Computed values

r2SCAN meta-GGA predicts that an H atom (neighbours Ga at 1.56 Å (which has 3 O); nearest O at 2.25 and 2.35 Å) at interstitial H (charge -1; as H on metal; nearest metals Ga at 1.6 Å, Ga at 2.3 Å, Ga at 2.5 Å, Ga at 2.7 Å and Ga at 3.0 Å) in amorphous In-Ga-Zn-O (In:Ga:Zn = 2:3:1) (remark: such values missed their lab check, which had only other elements; a learned potential made the glass; usually not the lowest form at this charge) has a ²H NMR quadrupolar coupling parameter C_Q of 0.076 MHz and a η_Q of 0.17.
LAK on r²SCAN geometries predicts that an H atom (of a hydroxyl; nearest O at 0.971 and 2.24 Å; its O has Ga at 2.06 Å (which has 6 O), Zn at 2.07 Å (4 O), Ga at 2.25 Å (5 O)) at interstitial H (charge +1; as a hydroxyl; nearest metals Ga at 2.3 Å, Zn at 2.3 Å, Ga at 2.6 Å, Ga at 2.7 Å and Ga at 2.8 Å) in amorphous Ga-Zn oxide (Ga:Zn = 5:1) (remark: such values missed their lab check, which had only other elements; a learned potential made the glass; includes a lasting rearrangement of the glass) has a ²H NMR quadrupolar coupling parameter C_Q of 0.285 MHz and a η_Q of 0.03.